Computed values

r2SCAN meta-GGA gives NbPd2 (Immm) a Nb 4d contribution to N(E_F) in states per eV per Nb atom of 0.97 and a Pd 4d contribution to N(E_F) in states per eV per Pd atom of 0.25.